Task: estimate the r2SCAN meta-GGA result for Zr3Fe2 [P4/mmm].
Answer: states at the Fermi level per eV per atom of its element (Zr 4d) 0.74 and states at the Fermi level per eV per atom of its element (Fe 3d) 0.56